Computed values

* trigonal ordered Rb1.5Na0.5BeF4 (space group P-3m1, no. 164), hole transport: HSE06 + spin-orbit coupling (remark: The holes are so heavy that they may hop rather than move in bands, which the calculation assumes) Seebeck coefficient S at T = 900 K and doping concentration 1e+18 cm⁻³ 880 uV/K, Seebeck coefficient S at T = 900 K and doping concentration 1e+19 cm⁻³ 682 uV/K, Seebeck coefficient S at T = 900 K and doping concentration 1e+20 cm⁻³ 484 uV/K, Seebeck coefficient S at T = 900 K and doping concentration 1e+21 cm⁻³ 285 uV/K
* tetragonal Zr2Pt2GaBi (space group I-42d, no. 122): r2SCAN meta-GGA rms vibrational amplitude of zirconium along a single axis at T = 298 K 0.066 Å, rms vibrational amplitude of platinum along a single axis at T = 298 K 0.068 Å, rms vibrational amplitude of gallium along a single axis at T = 298 K 0.078 Å, rms vibrational amplitude of bismuth along a single axis at T = 298 K 0.068 Å
* orthorhombic ZnBeS2 (space group Pna21, no. 33): r2SCAN meta-GGA calculated band gap of the nonpolar reference structure 3.75 eV
* monoclinic Se2S (space group C2, no. 5): HSE06 hybrid DFT high-frequency dielectric constant 7.27, RI 2.70, optical anisotropy Δn 0.818, reflectivity below the band gap 0.211, optical polarizability 12.6 Å³ per formula unit